First-principles data

With r2SCAN+U, we obtain for the (1 0 0) surface of monoclinic CaFe₃O₁₃P₃ (space group P2₁/m) a γ_surf of 0.73 J/m².

With r2SCAN+rVV10, we obtain for rhombohedral BCl₂Ti₂ (space group R3̄m) a net magnetic moment μ of 0.00 Bohr magnetons per atom.

With the study of adsorption in HSE06+D4 (starting from r2SCAN's structures), we obtain for the (100) surface of Tb2S3 (space group Pnma) an E_ads of CO (HSE06+D4) of -0.48 eV.

Calculations on Pt2NiGa (space group P4/mmm) with r2SCAN meta-GGA yield a largest site-resolved magnetic moment of 0.72 Bohr magnetons, a magnetic polarization J of 0.19 T, an unsigned degree of spin polarisation at E_F of 52 % and an energetic preference for ferromagnetism over the lowest-lying alternative ordering of 10 meV per magnetic atom.

With r2SCAN+rVV10, we obtain for hexagonal Ca₂MgTe₃ (space group P6₃/mmc) a rigidity modulus of 27 GPa and a tensile modulus of 68 GPa.

With r2SCAN meta-GGA, we obtain for rhombohedral Ac₆O₁₂W (space group R3̄) a volumetric mass density of 8.62 g/cm^3, an energy relative to competing phases of 11 meV per atom and an energy of cohesion of 6.76 eV atom⁻¹.

With r2SCAN meta-GGA, we obtain for orthorhombic Fe₁₃Pt₃ (space group Amm2) a largest site-resolved magnetic moment of 3.03 Bohr magnetons, a magnetic polarization J of 2.21 T, an unsigned degree of spin polarisation at E_F of 50 % and an energetic preference for ferromagnetism over the lowest-lying alternative ordering of 87 meV per magnetic atom.

With HSE06 hybrid DFT, we obtain for monoclinic AuInO₂ (space group C2/m) a theoretical bandgap energy of 0.85 eV.

With r2SCAN meta-GGA, we obtain for CaZrSb2 (space group R-3m) an E_form of -0.99 eV atom⁻¹.

With HSE06 hybrid DFT, we obtain for LiHgGaS3 (space group C2221) a theoretical E_g (direct) of 2.44 eV and a volumetric mass density of 4.71 g/cm^3.

With r2SCAN+rVV10, we obtain for RbGaC9Te2 (space group C2/m) a volume per atom of 18.1 Å³/atom.

With r2SCAN meta-GGA, we obtain for NbRh5P (space group P4/mmm) a compression modulus of 259 GPa.

With r2SCAN meta-GGA, we obtain for the (100) surface of GeS2 (space group I-42d) a γ_surf of 0.53 J/m².

With r2SCAN meta-GGA, we obtain for tetragonal La₂O₃Te₂U (space group P4/nmm) (remark: the magnetic order is undecided) a net magnetic moment μ of 0.25 Bohr magnetons per atom.

Calculations on TiGe (space group Fm-3m) with r2SCAN meta-GGA yield a rigidity modulus of 38 GPa and a tensile modulus of 102 GPa.

With r2SCAN+rVV10, we obtain for cubic lanthanum (space group P4₁32) a mean surface energy of the equilibrium morphology of 0.85 J/m², an area fraction of the dominant facet family in the Wulff shape of 56 %, a flatness of the equilibrium crystal shape of 1, an elongation of the Wulff shape of 1 and an energy of formation of a 5 nm nanocrystal of 0.312 eV atom⁻¹.

With r2SCAN meta-GGA, we obtain for the (1 0 0) surface of monoclinic Al₂₀Mo₉Zn₇ (space group C2/m) an electron work function of 4.47 eV.

With r2SCAN meta-GGA, we obtain for tetragonal AgAuSiTe₄Zn (space group I4̄) a volumetric mass density of 6.38 g/cm^3, an energy relative to competing phases of 36 meV per atom and an energy of cohesion of 2.88 eV atom⁻¹.

Calculations on Li2VB4 (space group R-3m) with r2SCAN meta-GGA yield a compression modulus of 78 GPa.

With r2SCAN meta-GGA, we obtain for cubic tungsten (space group Im3̄m) a volumetric mass density of 19.19 g/cm^3, an energy relative to competing phases of -1 meV per atom, an energy of cohesion of 7.97 eV atom⁻¹ and a DOS at E_F of 0.38 per eV per atom. Measurements on it find a density of 19.3 g/cm³ (cubic) and a cohesive energy of 200 kcal/mol (bcc).

Calculations on hexagonal calcium selenide (space group P6₃/mmc) with HSE06 hybrid DFT yield a theoretical E_g (direct) of 3.52 eV and a theoretical band gap including spin-orbit coupling of 3.06 eV. In experiments on CaSe (NaCl type, Fm-3m), the smallest direct gap is 4.9 eV (single crystal, 2 K, direct gap at X point) and the band gap is 3.85 eV (single crystal, 2 K, indirect, X conduction band to Gamma valence band).

Calculations on the (1 1 1) surface of orthorhombic PRhZn (space group Pnma) with r2SCAN meta-GGA yield a γ_surf of 0.78 J/m².

With r2SCAN meta-GGA, we obtain for orthorhombic F₄RbSc (space group Pmmn) an E_form of -3.89 eV atom⁻¹.

With r2SCAN meta-GGA, we obtain for orthorhombic Al₁₆Ir₁₁Re₃ (space group Cmmm) a net magnetic moment μ of 0.00 Bohr magnetons per atom.

With r2SCAN meta-GGA, we obtain for orthorhombic magnesium selenate (space group Cmcm) a volumetric mass density of 3.83 g/cm^3, an energy relative to competing phases of -70 meV per atom and an energy of cohesion of 4.17 eV atom⁻¹.

Calculations on rhombohedral BaLaMgNbO₆ (space group R3) with r2SCAN meta-GGA yield an E_form of -3.29 eV atom⁻¹.

With HSE06 hybrid DFT, we obtain for tetragonal Al₂MgP₄Si (space group I4̄2m) a theoretical bandgap energy of 2.18 eV.

With r2SCAN meta-GGA, we obtain for monoclinic AlCd₂O₆Pa (space group P2₁/c) a clamped-ion permittivity ε_∞ computed with the r2SCAN functional of 4.52.

With r2SCAN meta-GGA, we obtain for monoclinic BeBr₆Pt (space group Cm) an E_form of -0.57 eV atom⁻¹.

Calculations on Sr3Al3TaSi2O14 (space group P321) with an estimate of Ce³⁺'s light (r2SCAN+U ΔSCF and a learned potential's force constants) yield an estimated Ce³⁺ Stokes shift of 0.29 eV and an estimated bandwidth of each component of the Ce³⁺ emission doublet at 300 K of 216 meV.

Calculations on InSb2Se3S3 (space group P2/m) with r2SCAN+rVV10 yield a compression modulus of 32 GPa.

Calculations on BaIrAl4Si2 (space group P4/mmm) with r2SCAN meta-GGA yield a compression modulus of 96 GPa.